First-principles data

PET-OMat-S (machine-learned potential) gives Nb4P5 (I4/m) (-1% biaxial strain in the (001) plane) a volume of 16.9 Å³ per atom.

DFT-PBEsol predicts that In2Ga3As5 (Cm) has a volume of 24.8 Å³ per atom.

DFT-r2SCAN gives MnGa4 (Im-3m) (+2% biaxial strain in the (110) plane) (remark: not the ground state) a volume of 17.6 Å³ per atom.

DFT-HSE06 predicts that Ta4AlSn (I422) has a volume of 18.2 Å³ per atom.